Calculated properties

[HSE06 at r2SCAN's lattice] BN (space group F-43m), C on B's site next to C on N's site, charge 0, C3v symmetry: C-C bond distance at the defect site = 1.498 Å